Computed values

According to LAK on r²SCAN geometries, an O atom (bonded to 1 In, 1 Ga and 1 Zn; 3.30 Å from the defect) at an O vacancy holding one H (charge +1; as H on metal; the missing O was bonded to 2 In and 1 Ga; nearest metals Ga at 1.8 Å, In at 2.2 Å, In at 3.0 Å, Ga at 3.7 Å and Ga at 3.7 Å) in a-InGaZnO4 (remark: such values missed their lab check; a learned potential made the glass) has a quadrupole coupling C_Q of ¹⁷O of 4.48 MHz.